Task: estimate the PBEsol on r²SCAN geometries result for the model's only W atom bonded to ten W and one O in the electrode in a stack of W(110)/a-Al2O3/W(110) stack with 6.2 extra O atoms per nm² (remark: atoms' shifts narrowly missed their lab check; one small model of the interface; the stack has a lower, rebuilt form).
Answer: W 4f binding-energy shift in the initial-state approximation with respect to the mean peak position in the electrode interior 0.19 eV

Q: What does one-shot HSE06 on r²SCAN+rVV10 orbitals and geometries give for an unsupported 5-cation-layer (111) slab cleaved from ferroelectric o-Hf0.5Zr0.5O2 (Pca21) (polar axis along c, alternating Hf and Zr planes, 6 H2O adsorbed per 45 Å² surface cell on each side) (remark: not checked against measurements; some molecules are loosely bound and turn easily; sensitive to the arrangement of H)?
A: The ionisation energy change ΔIE from the bare film (bulk band-edge reference, two-face average) is -0.89 eV.

Q: What does PBEsol on rescaled r²SCAN geometries give for a suspended (001)-oriented film, 0.63 nm in thickness, of iridium monosilicide (Pnma, orthorhombic) (8 atomic planes, Si termination top and bottom, bulk-truncated d_12(Si–Ir) = 0.89 Å, 300 K, I ∥ [100]) (remark: not checked against measurements)?
A: The ballistic conductance divided by width (G_b/W) is 1.77 G₀/nm, the ballistic conductance per unit area is 0.219 ×10¹⁵ S/m², the ballistic conductance per area normalized to the bulk value is 1.09 and the conductivity relative to bulk at the same constant relaxation time is 1.38.

Q: What does r2SCAN meta-GGA give for a Ga atom (bonded to 4 O; to 5 O without the defect; 3.86 Å from the defect) at interstitial H (charge +1; as a hydroxyl; nearest metals Zn at 2.4 Å, Zn at 2.4 Å, In at 2.7 Å, In at 2.8 Å and In at 2.8 Å) in amorphous In-Ga-Zn-O (In:Ga:Zn = 2:1:3) (remark: not checked against measurements; a learned potential made the glass; without the cell's charged background, about 0.2 eV higher per unit of positive charge; with the core hole its sign may differ)?
A: The initial-state Ga 1s binding energy relative to the average for gallium in the defect-free film is 0.24 eV and the initial-state Ga 1s core-level binding energy shift relative to the same atom in the defect-free structure is 0.48 eV.

Q: What does transition-state theory on CCSD(T)//PBE0-D3(BJ) give for the gas-phase reaction Ga(OtBu)3 → Ga(OH)(OtBu)2 + Me2C=CH2 (remark: not checked against measurements)?
A: The log10 of the HPL rate constant k∞ in s⁻¹ at 200 °C is -13.2, the log10 of the HPL rate constant k∞ in s⁻¹ at 300 °C is -8.4 and the log10 of the HPL rate constant k∞ in s⁻¹ at 400 °C is -4.9.

Task: estimate the HISS result for O interstitial in 1:3:2 (In:Ga:Zn) amorphous In-Ga-Zn oxide (site of a peroxide dumbbell at defect charge 0, one O lying 1.87 Å from Ga and 2.05 Å from Zn, its partner 2.07 Å from Zn and 2.14 Å from In) (remark: a learned potential made the glass; not checked against measurements, and a related check on crystals missed; one site in one model).
Answer: (2-/0) defect level below the bottom of the conduction band 1.52 eV and (2-/0) defect level above the top of the valence band 2.32 eV

Task: estimate the scalar-relativistic LDA result for an isolated pair of neutral N and Cu atoms (lowest electronic state found, relative to the separate atoms) (remark: not checked against measurements).
Answer: energy relative to the separated atoms at R = 0.9 Å 38.32 eV, energy relative to the separated atoms at R = 1 Å 21.55 eV, energy relative to the separated atoms at R = 1.1 Å 11.05 eV, energy relative to the separated atoms at R = 1.2 Å 4.573 eV, energy relative to the separated atoms at R = 1.3 Å 0.706 eV and energy relative to the separated atoms at R = 1.4 Å -1.483 eV

Q: What does DFT (PBEsol) give for the Ru(0001)/bcc Ta(110) CSL heterointerface containing W (Γ = 1/0.76 atoms/nm², 6:5 interface supercell, twisted by 19.5°, Ta lattice strained 0.2% and -1.8%) (remark: the same calculation in r2SCAN missed its lab check; an idealized interface, with no sites tried inside the Ta; the conductor would break within itself first)?
A: The solute-induced change in the work of separation per solute atom in the Rice-Wang model, solute on the Ru side after fracture (negative = embrittling) is -0.23 eV.

Q: What does TASK on r²SCAN+rVV10 geometries give for the Pt(111)/wz-AlN(0001)/Pt(111) heterostructure under short-circuit conditions (8 cation layers thick, fcc Pt strained to match the film, abrupt interfaces, single domain) (remark: not checked against measurements; an electrode reconstructed)?
A: The out-of-plane electric field E_film (negative if opposed to the polarization P) is 0.0 MV/cm.

Q: What does DFT (PBEsol) give for wurtzite AlN containing 2.08 at.% boron relative to total cations (no applied stress, one SQS realization with cell contents Al47BN48) (remark: not checked against measurements)?
A: The a-axis length is 3.102 Å and the lattice constant c is 4.966 Å.

Q: What does HSE06 on r²SCAN geometries give for a Zn atom (neighbours O at 1.90, 1.99 and 1.99 Å; nearest metal Zn at 2.65 Å; 1.78 Å from the defect) at an O vacancy (charge +1; the missing O was bonded to 1 Ga and 3 Zn; nearest metals Zn at 1.8 Å, Zn at 1.9 Å, Zn at 2.6 Å, Ga at 3.0 Å and In at 3.4 Å) in am-InGaZnO4 (remark: a learned potential made the glass; this form is never the stable one in HSE06)?
A: The N_s↑ − N_s↓ in the atom's PAW sphere is 0.052 electrons, the α minus β p-electron population in the atom's PAW sphere is 0.050 electrons and the atomic d spin population ρ_d within the PAW radius is 0.009 electrons.

Q: What does ωB97M-V//ωB97X-D3(BJ) give for gaseous SiCl2(OH)2 (name: dichlorodihydroxysilane)?
A: The Cl 3p contribution to the orbital from which the electron is removed in vertical ionisation is 90 %, the O 2p contribution to the orbital from which the electron is removed in vertical ionisation is 10 % and the root-mean-square (RMS) radius of the orbital from which the electron is removed in vertical ionization is 2.0 Å.

Task: estimate the DFT (PBEsol) result for Be hopping between interstitial positions in β-gallium oxide (path: the lowest for long-range travel along one line, charge +2) (remark: not checked against measurements).
Answer: migration energy ΔE_m 0.82 eV, migration volume ΔV_m = ∂E_m/∂P 1.8 Å3, dE_m/dε for in-plane biaxial strain, (001) plane (ε > 0 in tension) -65 meV/% and strain derivative of the migration barrier for uniaxial stress along [100] (tensile strain positive) -1 meV/%

Task: estimate the ωB97X-D3(BJ) result for gaseous WClBr4⁻ (triplet, anion of: tetrabromochlorotungsten).
Answer: minimum Hirshfeld spin population on any Br atom 0.05 and highest Hirshfeld atomic spin density on any Br atom 0.12

Q: What does HSE06//r²SCAN+rVV10 give for the reaction HCl(g) → HCl(surface, split or whole) on Si0.5Ge0.5(100)(2×1) with one H on each dimer atom and 4.9 HCl per nm² adsorbed onto it (in-plane supercell area: 1.23 nm2) (remark: r2SCAN+rVV10 missed its lab check on metals; a rebuilt layer, which a real surface needn't reach; one random arrangement of the alloy)?
A: The mean energy change of the reaction on going from zero to this coverage is -0.57 eV and the average reaction energy from 3.3 per nm² to this coverage is -0.48 eV.

Q: What does DFT (PBEsol) give for AlTa3C2 (P63/mmc, hexagonal) (remark: not checked against measurements)?
A: The λ_e-ph is 0.0797, the electron–phonon transport coupling parameter λ_tr for current along a is 0.0773, the transport electron-phonon coupling strength λ_tr for current along c is 0.0793 and the logarithmically averaged phonon energy ħω_log is 23.5 meV.